GW (G0W0@r2SCAN) predicts that Hg2Cd4S3TeSe2 (space group Cm, #8) ((001)-plane biaxial strain: -3.6%, cell clamped out of plane) has a calculated band gap of 0.75 eV. HSE06+D3(BJ) predicts that VOCl2Br (space group C2/m, #12) has a calculated smallest valence-to-conduction band gap at the same k-point of 1.979 eV. DFT-r2SCAN predicts that SnCdSeO6 (space group P312, #149) has a wavenumber of the lowest-lying optical phonon at the Brillouin zone centre (negative if imaginary) of 109.1 cm^-1. AM05 gives TlK2PO4 (space group Imm2, #44) (remark: doubtful) an electron effective mass m* of 1.11 m_0. r2SCAN+D3(BJ) gives HfTiSe2Te2 (space group Pm) (+1.5% biaxial strain in the (100) plane) (remark: without LO-TO splitting) a highest Γ-point phonon frequency of 262 cm^-1. MS-PBEl predicts that W2Al (space group I4/mcm) has a density of states N(E) averaged over approximately E_F ± 0.4 eV of 0.669 states/eV per atom. DFT-HSE06 predicts that AlAg8 (space group I4/mmm, #139) ((110) in-plane biaxial strain of +1.5%) has a density of states N(E) averaged over approximately E_F ± 0.2 eV of 0.241 states/eV per atom, an energy difference ΔE with respect to the unstrained lattice of 2.267 meV per atom and a half-trace of the in-plane stress tensor (compression negative) of 1.217 GPa. DFT-PBEsol gives Al2Ni2CoMo (space group I4/mmm, #139) a volumetric mass density of 7.561 g cm⁻³, an average nearest-neighbour interatomic distance of 2.480 angstrom, a unit-cell edge length a of 3.832 angstrom, a lattice parameter c of 19.52 angstrom, an avg. distance from Ni to its 13 NNs of 2.614 angstrom and an avg. distance from Co to its 13 NNs of 2.634 angstrom. PET-OMat-S+D3(BJ) (machine-learned potential) predicts that AlGaIn2Sb2As2 (space group P1, #1) has a Voigt–Reuss–Hill shear modulus of 27.18 GPa, an aggregate Young's modulus Y (VRH) of 69.67 GPa, a maximum zone-centre vibrational frequency of the computational cell of 342.8 cm^-1, a mixing enthalpy with respect to I-4 In2GaAlAs4 and I-4 In2GaAlSb4 of 8.088 meV per atom, a Poisson's ratio (Voigt–Reuss–Hill average) of 0.281 and a Vickers hardness (empirical model) of 4.104 GPa. SCAN predicts that VHfSi2O7 (space group C2, #5) (under 1.5 GPa) has a highest spin moment of any atom of 2.639 μ_B. DFT-HSE06 predicts that Zn2CdMgTe3Se (space group Cm, #8) has a calculated band gap of 2.07 eV. DFT-PBEsol gives WC-type RuB a wavenumber of the lowest-lying optical phonon at the Brillouin zone centre (negative if imaginary) of 554.6 cm^-1. DFT-r2SCAN gives HgZn3Se3Te (space group P3m1) (remark: without LO-TO splitting) a highest Γ-point phonon frequency of 226 cm^-1. DFT-HSE06 predicts that NiTi6As2 (space group P-62m, #189) has a density of states N(E) averaged over approximately E_F ± 0.2 eV of 0.548 states/eV per atom. DFT-HSE06 predicts that GaCuTiSc (space group P4mm, #99) has a wavenumber of the lowest-lying optical phonon at the Brillouin zone centre (negative if imaginary) of 130.3 cm^-1. PBEsol0 gives NbTlNa2O4 (space group I-42m, #121) ((001)-plane biaxial strain: -3%, cell clamped out of plane) a calculated band gap of 5.07 eV. DFT-PBEsol predicts that TaAg3Se4 (space group P-43m, #215) has a calculated band gap of 1.45 eV. DFT (LDA) gives Al3BP3As (space group Pmm2, #25) a calculated band gap of 0.45 eV. vdW-DF-cx predicts that CuInSiS4 (space group I-4) (+0.5% biaxial strain in the (001) plane) has an energy difference ΔE with respect to the unstrained lattice of 0.129 meV per atom and a half-trace of the in-plane stress tensor (compression negative) of 0.192 GPa. rVV10 predicts that C3IN (space group P21/m, #11) (remark: without LO-TO splitting) has a highest Γ-point phonon frequency of 2248 cm^-1. LDA (VWN)+SOC gives 2H-NbS2 ((0001) in-plane biaxial strain of +2.4%) a density of states N(E) averaged over approximately E_F ± 0.2 eV of 1.004 states/eV per atom. DFT-PBEsol gives ZnC4H4O4 (space group C2, #5) (remark: without LO-TO splitting) a highest Γ-point phonon frequency of 3023 cm^-1. MACE-MPA-0 (machine-learned potential) gives Ir2RuW (space group I4/mmm, #139) an elastic stiffness constant C44 of 279.5 GPa, a Poisson's ratio (Voigt–Reuss–Hill average) of 0.242, a longitudinal wave velocity of the polycrystalline aggregate of 6.072 km s⁻¹, a polycrystalline shear wave velocity of 3.542 km s⁻¹ and a Debye temperature (elastic) of 477.2 K. OFR2 predicts that GaZnCaSr (space group F-43m, #216) has a formation enthalpy of -0.29 eV per atom.